DD-r2SCAN + one-dimensional multiphonon theory with HSE06 coupling gives Os on Hf's site in monoclinic HfO2 [P21/c] (net spin 1 μB at charge -3 and 0 μB at charge -4, in a metastable form at charge -3) (remark: one charge is never the lowest (negative U); the repulsion is overstated; such values missed their lab check badly, and real capture can be far faster) an electron capture cross section by direct multiphonon emission at 300 K for the defect in charge state -3 of 6.1e-22 cm².